Within r²SCAN, a Mn(Sc) center (site 2 of 2) in HfPbSc2O6 [R3] (1 in 8) (remark: doubtful) is found to have a net spin moment of the cell of 4 μB and a largest spin moment on one atom of 3.546 μB.

Within r²SCAN, a Ti(Al) center (site 2 of 3) in Al3B5P5As3 [P3m1] (1 in 9) (remark: doubtful: the moment doesn't fit the electron count, so bands are partly filled on this k-mesh) is found to have a net spin moment of the cell of 1.24 μB and a largest spin moment on one atom of 0.566 μB.

An As(Mg) center in magnesium acetylide [P42/mnm] (1 in 16) was studied in r²SCAN, where its net spin moment of the cell equals 1 μB and its largest spin moment on one atom equals 0.337 μB.

Within SCAN+rVV10, a neutral Al-on-Cr antisite in AgCr4AlS8 [F-43m] (28-atom cell) (remark: not the ground state) is found to have a net spin moment of the cell of 21 μB and a largest spin moment on one atom of 3.003 μB.

A Sb(Si) center in wurtzite-kesterite ZnAg2SiS4 (1 in 4) was studied in PBEsol+D3(BJ), where its net spin moment of the cell equals 0.924 μB and its largest spin moment on one atom equals 0.129 μB.

Within r²SCAN, a neutral Mn(Ca) center in a sheet of MnCa2Br6 (27-atom cell) is found to have a net spin moment of the cell of 20 μB and a largest spin moment on one atom of 4.641 μB.

Fe substituting for Cu in chalcopyrite CuAlSe2 [I-42d] (1 in 8) was studied in GGA-PBEsol, where its net spin moment of the cell equals 3.002 μB and its largest spin moment on one atom equals 2.579 μB.

Within r2SCAN+rVV10, a Fe(Al) center in monoclinic aluminum niobate [C2/m] (25% Fe) is found to have a net spin moment of the cell of 5 μB and a largest spin moment on one atom of 3.993 μB.

Within r²SCAN, V substituting for Ti in CdTiO3 [Pmc21] (1 in 8) is found to have a net spin moment of the cell of 1 μB and a largest spin moment on one atom of 0.785 μB.

Pb substituting for V in VN [I41md] (1 in 18) was studied in r2SCAN-L, where its net spin moment of the cell equals 0.903 μB and its largest spin moment on one atom equals 0.378 μB.

Within GGA-PBEsol, Ti substituting for Sc (site 1 of 2) in Sc2S3 [Fddd] (1 in 16) (remark: doubtful) is found to have a net spin moment of the cell of 0.177 μB and a largest spin moment on one atom of 0.080 μB.

Within GGA-PBEsol, an Al(Si) center in magnesium orthosilicate [Fddd] (1 in 4) is found to have a net spin moment of the cell of 1 μB and a largest spin moment on one atom of 0.123 μB.

Within r²SCAN, a neutral O vacancy (next to 4 Nb) in Nb6Mn3O11 [P-3m1] (40-atom cell) (remark: not the ground state; doubtful: the moment doesn't fit the electron count, so bands are partly filled on this k-mesh) is found to have a net spin moment of the cell of 29.88 μB and a largest spin moment on one atom of 4.339 μB.

Within SCAN+rVV10, a Co(Zn) center in ZnCu2GeTe4 [I-42m] (1 in 4) (remark: doubtful: the moment doesn't fit the electron count, so bands are partly filled on this k-mesh) is found to have a net spin moment of the cell of 2.848 μB and a largest spin moment on one atom of 2.217 μB.

Within GGA-PBEsol, a Mg(Nb) center in rhombohedral potassium niobate [R3m] (14.3% Mg) (remark: doubtful: the k-mesh, or the interpolation on it, may be too coarse) is found to have a net spin moment of the cell of 0.999 μB and a largest spin moment on one atom of 0.052 μB.

Within GGA-PBEsol, a neutral Al(As) center (site 1 of 7) in ordered In0.125Al0.875As0.875Sb0.125 [Cm] (48-atom cell) (remark: doubtful) is found to have a net spin moment of the cell of 0.500 μB and a largest spin moment on one atom of 0.072 μB.

Within r2SCAN+D4, a neutral Va(Zn) center (site 2 of 8) in ordered Mg0.1Cd0.1Zn0.8Te [P1] (40-atom cell) (remark: doubtful: the moment doesn't fit the electron count, so bands are partly filled on this k-mesh) is found to have a net spin moment of the cell of 1.344 μB and a largest spin moment on one atom of 0.159 μB.

A N(O) center (site 8 of 8) in ordered AlTa0.5Nb0.5O4 [Cm] (4.17% N) was studied in r²SCAN, where its net spin moment of the cell equals 1 μB and its largest spin moment on one atom equals 0.586 μB.

A Sb(Se) center in CuSrSeF [P4/nmm] (1 in 8) was studied in r2SCAN+D3(BJ) (remark: doubtful), where its net spin moment of the cell equals 0.333 μB and its largest spin moment on one atom equals 0.051 μB.

A Zr(Ta) center (next to 12 Co, 3 Ta and 1 Ti) in Co8NbTa2Ti [Cm] (1 in 6) was studied in r²SCAN (remark: doubtful: two programs disagree under PBEsol), where its net spin moment of the cell equals 33.38 μB.

Within LAK, a neutral Va(H) center (site 1 of 3) in KH3O2 [P21/c] (24-atom cell) is found to have a net spin moment of the cell of 1 μB and a largest spin moment on one atom of 0.515 μB.

Within r²SCAN, a Sn(Bi) center in BiAgBaSe3 [P21/m] (1 in 4) is found to have a net spin moment of the cell of 0.993 μB and a largest spin moment on one atom of 0.191 μB.

A Fe(P) center in wurtzite-derived Mg2PN3 (1 in 6) was studied in r2SCAN+rVV10, where its net spin moment of the cell equals 3 μB and its largest spin moment on one atom equals 2.252 μB.

Within r²SCAN, a Pb(Y) center in AlYN2 [Pna21] (1 in 8) is found to have a net spin moment of the cell of 1 μB and a largest spin moment on one atom of 0.243 μB.

Within LDA, a neutral Va(As) center in ordered AlP0.75As0.25 [Pmm2] (32-atom cell) is found to have a net spin moment of the cell of 0.926 μB and a largest spin moment on one atom of 0.208 μB.

Within GGA-PBEsol, a W(La) center in La2MgGeO6 [R-3] (1 in 6) is found to have a net spin moment of the cell of 3 μB and a largest spin moment on one atom of 2.104 μB.

A F(O) center in RhCs4O4 [I4/m] (1 in 16) was studied in optPBE-vdW (remark: not the ground state; doubtful), where its net spin moment of the cell equals 2.999 μB and its largest spin moment on one atom equals 1.550 μB.

Ga substituting for Si in SiS2 [P21/c] (1 in 12) was studied in LDA (remark: doubtful: the moment doesn't fit the electron count, so bands are partly filled on this k-mesh), where its net spin moment of the cell equals 0.826 μB and its largest spin moment on one atom equals 0.132 μB.

Within r2SCAN+D3(BJ), a neutral F(i) center in La2H2Cl3I [P3m1] (32-atom cell) (remark: doubtful) is found to have a net spin moment of the cell of 1 μB and a largest spin moment on one atom of 0.272 μB.

Within PBEsol+SOC, a Bi(Sr) center in strontium peroxide [Cmcm] (1 in 12) is found to have a net spin moment of the cell of 0.995 μB, a largest spin moment on one atom of 0.260 μB and a largest orbital moment on one atom, in size of 0.009 μB.

A neutral F(i) center in Ba2KO6I [R-3] (30-atom cell) was studied in r2SCAN+rVV10, where its net spin moment of the cell equals 1 μB and its largest spin moment on one atom equals 0.516 μB.

A Sb(Si) center in MnCu2SiSe4 [I-42m] (1 in 4) was studied in r²SCAN, where its net spin moment of the cell equals 19.04 μB and its largest spin moment on one atom equals 4.411 μB.